Q: What does hybrid DFT (HSE06) give for Mn at the Ge position (MnGe) in HfGeO₄ (hafnium germanate) (I4₁/a) (1 of 4 replaced)?
A: The energy of substitution is 1.44 eV.

Task: estimate the DFT (r2SCAN) result for F at the O position (FO) (next to 4 La) in La₂Ir₂O₇ (Fd-3m) (1 of 28 replaced).
Answer: energy of substitution -0.29 eV

Q: What does MACE-MPA-0 (machine-learned potential) give for Pt at the Ag position (PtAg) in Au₂Ag (I4/mmm) (1 of 9 replaced)?
A: The energy of substitution is 0.20 eV.

Q: What does DFT (r2SCAN) give for Ru substituting for Ta in L12 TaRh3 (Pm-3m) (1 in 8)?
A: The energy of substitution is 3.45 eV.

Task: estimate the hybrid DFT (HSE06) result for In at the Al position (InAl) (site 1 of 3) in MgAl₆HfN₈ (C2/m) (1 of 12 replaced) (remark: doubtful: it includes the strain energy of another functional's geometry).
Answer: energy of substitution 4.73 eV

Q: What does r2SCAN+D3(BJ)-ATM give for Au substituting for Ag in LaPd4Ag2 (I4/mmm) (1 in 8)?
A: The energy of substitution is -0.38 eV.

Q: What does DFT (PBEsol) give for F at the O position (FO) (site 2 of 5) in SiO₂ (silicon dioxide) (Cmc2₁) (1 of 16 replaced) (remark: doubtful: the cell isn't fully relaxed)?
A: The energy of substitution is 3.65 eV.

Q: What does r2SCAN+rVV10 give for Pd at the Ir position (PdIr) (site 1 of 3) in La₂ScIr₄Sb₃ (C222) (1 of 12 replaced) (remark: doubtful: it includes the strain energy of another functional's geometry)?
A: The energy of substitution is -0.45 eV.